Crystal; Space group; Theory; Result
triclinic C9H4OF4; P1, triclinic; r2SCAN+rVV10; "elastic modulus c45 1.4 GPa; elastic modulus c46 -0.1 GPa; elastic modulus c56 0.3 GPa"
monoclinic ZnNiGaO4; C2/c, monoclinic; HSE06; calculated energy band gap 1.91 eV
triclinic cyclopentadienylzirconium tribromide; P-1, triclinic; r2SCAN+rVV10; "elastic modulus c45 2.4 GPa; elastic modulus c46 -0.7 GPa; elastic modulus c56 -0.9 GPa"
FrPbI2Br; P4/mmm; r2SCAN+rVV10; "electron effective mass in the ab plane 0.14 m_0; me* along c 0.94 m_0"